Computed values

| formula | symmetry | system | theory | remark | surface energy per unit area [J m⁻²] | experiment |
|---|---|---|---|---|---|---|
| InGaAlAs3 | P3m1 | (11-20) surface, 6.3 Å film | revPBE+D3(BJ) | doubtful: it includes the strain energy of another functional's geometry | 0.9 | - |
| InScZnO4 | R3m, No. 160 | (11-20) facet, 6.8 Å film | DFT-PBEsol | - | 1.1 | - |
| TiSe (titanium monoselenide) | Pnma, No. 62 | (100) facet, 6.4 Å film | PET-OMAD-S (machine-learned potential) | doubtful: the cells may differ in a second way, such as a distortion that only some of them made, so their differences needn't come from the stated change | 1.5 | - |
| ordered AlP0.25As0.5Sb0.25 | R3m, No. 160 | (11-20) facet, 4.1 Å film | MACE-MPA-0 (machine-learned potential) | - | 0.6 | - |
| TiMoN2 | P-6m2, No. 187 | (11-20) facet, 4.3 Å film | r2SCAN+rVV10 | doubtful: it includes the strain energy of another functional's geometry | 3.2 | - |
| hexagonal gallium(III) phosphide | - | (11-20) facet, 9.7 Å film | MACE-MPA-0 (machine-learned potential) | - | 0.7 | GaP (F-43m): surface energy 2 J/m² (single crystal, (111) face, indentation bend fracture) |
| Sr2LaTaAs4 | C2/m | (100) surface, 21.4 Å film | vdW-DF2 | doubtful: it includes the strain energy of another functional's geometry | 1.2 | - |
| nadorite (PbSbO2Cl) | - | (100) facet, 5.7 Å film | r2SCAN+rVV10 | doubtful: it includes the strain energy of another functional's geometry | 0.6 | - |
| RhSi (rhodium silicide) | P2_1/c, No. 14 | (010) facet, 9.2 Å film | SCAN | doubtful: it includes the strain energy of another functional's geometry | 1.9 | - |
| ordered Sc0.5In0.5N | I4_1/amd, No. 141 | (001) facet, 9.1 Å film | WC | doubtful: it includes the strain energy of another functional's geometry | 1.1 | - |
| LaB6 (lanthanum hexaboride) | Pm-3m, No. 221 | (110) facet, 8.8 Å film | PET-MAD-S 1.6 (machine-learned potential) | - | 2.8 | - |
| MgNi2O3 | P-3m1 | (10-10) surface, 5.1 Å film | rigid-ion Morse (force field) | - | 2.8 | - |
| VNbO4 | Imm2, No. 44 | (100) facet, 6.0 Å film | MACE-MPA-0 (machine-learned potential) | - | 0.5 | - |
| Ti2Pd3 | Cmcm, No. 63 | (001) facet, 9.1 Å film | DFT-PBEsol | - | 1.8 | - |
| tetragonal WSi2 | I4/mmm | (101) surface, 9.0 Å film | DFT (LDA) | doubtful: it includes the strain energy of another functional's geometry | 2.5 | - |
| ordered Ge0.5Si0.5O2 | Pmn2_1, No. 31 | (100) facet, 5.6 Å film | DFT-PBEsol | doubtful | 1.2 | - |
| Ni3Au2 | R-3m | (10-11) surface, 4.7 Å film | SevenNet-0 (machine-learned potential) | - | 1.2 | - |
| PbSn4Se5 | I4/mmm, No. 139 | (110) facet, 6.0 Å film | DFT-PBEsol | doubtful | 0.2 | - |
| C40 niobium disilicide | P6_222, No. 180 | (0001) facet, 8.8 Å film | DFT-PBEsol | - | 2.5 | - |
| ferroelectric LN | R3c, No. 161 | (11-20) facet, 7.8 Å film | PET-OMat-S (machine-learned potential) | - | 1.0 | - |
| PtPdSi2 | Pmn21 | (100) surface, 7.1 Å film | DFT-PBE | doubtful: it includes the strain energy of another functional's geometry | 1.6 | - |
| corundum-type indium(III) oxide | R-3c, No. 167 | (0001) facet, 14.5 Å film | MACE-MPA-0+D3(BJ) (machine-learned potential) | - | 1.5 | - |
| CoFe | P2_1/m, No. 11 | (010) facet, 9.9 Å film | AM05 | doubtful: it includes the strain energy of another functional's geometry | 2.9 | - |
| GaAlAs2 | Pmn21 | (100) surface, 8.1 Å film | PW91 | doubtful: it includes the strain energy of another functional's geometry | 0.6 | - |
| AgCuCl2 | P3m1, No. 156 | (11-20) facet, 3.9 Å film | SevenNet-0 (machine-learned potential) | - | 0.1 | - |
| Hf2TiN3 | Immm | (010) surface, 6.7 Å film | DFT-PBE | - | 1.4 | - |
| FeAsS | P21/c | (010) surface, 11.2 Å film | DFT-PBE | doubtful: it includes the strain energy of another functional's geometry | 1.2 | - |
| SrPbCl4 | R-3m, No. 166 | (11-20) facet, 7.5 Å film | DFT-PBE | - | 0.2 | - |
| AuGa2 | Fm-3m, No. 225 | (111) facet, 10.7 Å film | DFT-PBE | - | 0.6 | - |
| ordered Sn0.5Ge0.5O2 | I4_1md, No. 109 | (110) facet, 9.4 Å film | DFT (LDA) | doubtful: it includes the strain energy of another functional's geometry | 1.3 | - |
| KAg3Se2 | C2/m, No. 12 | (100) facet, 7.5 Å film | PET-OMAD-S (machine-learned potential) | - | 0.4 | - |
| Ga2Al2GeO8 | C2/m, No. 12 | (001) facet, 7.6 Å film | DFT-PBEsol | - | 1.4 | - |